| crystal | space group | system | theory | remark | lowest principal value of the elastic dipole (positive if it expands the crystal) (charge -1, Fermi level at the valence band top) [eV] | middle principal value of the elastic dipole (positive if it expands the crystal) (charge -1, Fermi level at the valence band top) [eV] | highest principal value of the elastic dipole (positive if it expands the crystal) (charge -1, Fermi level at the valence band top) [eV] |
|---|---|---|---|---|---|---|---|
| α-Al2O3 | R-3c | La on Al's site next to Zn on Al's site, in its lowest form at each charge | DD-r2SCAN | not checked against measurements | 20.2 | 48.0 | 51.9 |